First-principles data

Calculations on a vacuum-separated HfO2 (111) slab containing 5 cation planes and constructed from the non-centrosymmetric orthorhombic structure (space group Pca2_1) (polar axis c, 1×2 cell, with 1 × (O²⁻ added on the positive face and O²⁻ taken off on the negative face) per 90 Å² cell) with PBEsol on r²SCAN+rVV10 geometries (remark: not checked against measurements) yield a reaction energy per pair of charges placed on the surfaces, relative to the clean slab (negative if favourable) of -0.953 eV and a vacuum level step across the film (positive-polarization side minus negative-polarization side) of 0.37 eV.
Calculations on the insertion channel of the gas-phase SiHCl + Pt(CH3)2(CO)2 reaction leading to Pt(SiHClCH3)(CH3)(CO)2 with ωB97X-D3(BJ) yield a length of the reacting Pt–C bond in the first reactant of 2.09 Å, a Mayer bond order in reactant 1 of the Pt–C bond involved in the reaction of 0.88 and a Hirshfeld partial charge on the Pt atom of the first reactant of 0.27 e.